r²SCAN run on AlN in P63mc, wurtzite structure, in compression along [2-1-10], other stresses relaxed (remark: past the first instability in r2SCAN) finished: volumetric strain (expansion positive) under 28% compressive strain = -21.6 %, volumetric strain (expansion positive) under 29% compressive strain = -21.7 %, volumetric strain (expansion positive) under 29.5% compressive strain = -21.3 %, volumetric strain (expansion positive) under 30% compressive strain = -20.4 %
r²SCAN run on TaN in P-6m2, WC-type structure, in biaxial tension in (0001), equal strains in the plane, free along its normal finished: dilatation (V − V0)/V0 at ε_biaxial = 12% = 21.8 %, dilatation (V − V0)/V0 at ε_biaxial = 14% = 25.8 %
r²SCAN run on C in Fd-3m, under a constant hydrostatic pressure of 4 GPa, in shear on (111) along [11-2], other stresses relaxed, stress and strain counted from the hydrostatic state finished: relative volume change at 1.4% shear strain = 0.0 %, relative volume change at 3.5% shear strain = 0.0 %, relative volume change at 7% shear strain = 0.1 %, relative volume change at 10.5% shear strain = 0.3 %, relative volume change at 14% shear strain = 0.5 %, relative volume change at 17.5% shear strain = 0.7 %
r²SCAN run on lithium tantalate (LiTaO₃) in R3c, No. 161, LiNbO3-type structure, in shear on (11-20) along [1-100], other stresses relaxed (remark: past the first instability in r2SCAN) finished: relative volume change at 17.5% shear strain = 2.0 %, relative volume change at 18.4% shear strain = 2.5 %, relative volume change at 19.2% shear strain = 3.1 %, relative volume change at 21% shear strain = 6.6 %
r²SCAN run on germanium (Ge) in Fd3̄m, No. 227, in tension along [210], other stresses relaxed finished: dilatation at 1% applied strain in tension = 0.6 %, dilatation at 2.5% applied strain in tension = 1.4 %, dilatation at 5% applied strain in tension = 3.0 %, dilatation at 7.5% applied strain in tension = 4.4 %, dilatation at 10% applied strain in tension = 5.8 %, dilatation at 12.5% applied strain in tension = 7.4 %
r²SCAN run on silicon (Si) in Fd3̄m, No. 227, ordered alloy with As substituting for 1 of 8 Si atoms, neutral Si7As cell of symmetry P-43m, in shear on (111) along [11-2], other stresses relaxed finished: relative volume change at 21% shear strain = -1.4 %, relative volume change at 24.5% shear strain = -2.0 %, relative volume change at 28% shear strain = -2.7 %, relative volume change at 31.5% shear strain = -3.4 %, relative volume change at 35% shear strain = -4.1 %, relative volume change at 38.5% shear strain = -5.1 %
r²SCAN run on tungsten (W) in Im3̄m, No. 229, in compression along [111], other stresses relaxed (remark: past the first instability in r2SCAN) finished: volumetric strain (expansion positive) under 18% compressive strain = -8.6 %, volumetric strain (expansion positive) under 20% compressive strain = -9.2 %, volumetric strain (expansion positive) under 22% compressive strain = -9.4 %, volumetric strain (expansion positive) under 24% compressive strain = -10.1 %, volumetric strain (expansion positive) under 26% compressive strain = -11.0 %, volumetric strain (expansion positive) under 28% compressive strain = -11.5 %
r²SCAN run on tungsten disilicide (WSi₂) in I4/mmm, No. 139, C11b structure, in tension along [101], other stresses relaxed finished: dilatation at 1% applied strain in tension = 0.7 %, dilatation at 2.5% applied strain in tension = 1.7 %, dilatation at 5% applied strain in tension = 3.5 %, dilatation at 7.5% applied strain in tension = 5.3 %, dilatation at 10% applied strain in tension = 7.0 %